Calculated properties

At the r2SCAN+rVV10 level, orthorhombic SrGeOSe₂ [P2₁2₁2₁] shows an energy of formation of -1.66 eV/atom.
According to r2SCAN meta-GGA, tetragonal Ti₂GeH [I4/mcm] has an energy of formation of -0.69 eV/atom.
At the r2SCAN meta-GGA level, Mg2CdWO6 [R3] shows an energy of formation of -2.41 eV/atom.
According to r2SCAN meta-GGA, rhombohedral Cs₈NaAu₆ [R3̄] has an energy of formation of -0.26 eV/atom.
At the r2SCAN meta-GGA level, monoclinic Mg₆TlIn₃ [P2₁/m] shows an energy of formation of -0.10 eV/atom.
According to r2SCAN0, monoclinic PbTaF₇ [P2₁/m] has an energy of formation of -3.32 eV/atom.
At the r2SCAN meta-GGA level, monoclinic Bi₃InTa₄O₁₆ [P2] shows an energy of formation of -2.42 eV/atom.
At the vdW-DF-cx level, orthorhombic NbTe₅ [Cmcm] shows an energy of formation of -0.22 eV/atom.
According to r2SCAN meta-GGA, Ta6Nb5Rh [Immm] has an energy of formation of -0.12 eV/atom.
At the r2SCAN meta-GGA level, cubic LaB₆ [Pm3̄m] shows an energy of formation of -0.63 eV/atom. As measured, it has a formation enthalpy of -400.4 kJ/mol (298 K, solution calorimetry in Pt).
According to r2SCANh, tetragonal Hg₂GeSiP₄ [I4̄] has an energy of formation of -0.08 eV/atom.
According to r2SCAN meta-GGA, trigonal Y₂HgO₄ [P3̄m1] has an energy of formation of -2.90 eV/atom.